## AgCu2PSe4 in I-42m
GGA-PBEsol results
E_f: -0.12 eV atom⁻¹

## CaPtO3 in No. 182
r²SCAN results
E_f: -1.71 eV atom⁻¹

## Mg2YPd in No. 63
mBEEF results
remark: doubtful: it includes the strain energy of another functional's geometry
E_f: -0.62 eV atom⁻¹

## CdZn4S2Te3 in No. 8
HSE results
E_f: -0.70 eV atom⁻¹

## SrSnS2 in No. 8
MS2 results
remark: doubtful: it includes the strain energy of another functional's geometry
E_f: -1.38 eV atom⁻¹

## HfZr2Se3Te3 in No. 8
optB86b-vdW results
remark: doubtful: it includes the strain energy of another functional's geometry
E_f: -1.11 eV atom⁻¹

## Cu2CdSiSe2Te2 in No. 42
MACE-MPA-0 (machine-learned potential) results
E_f: -0.28 eV atom⁻¹

## Sr2CaLaTe4 in No. 10
HSE results
E_f: -1.85 eV atom⁻¹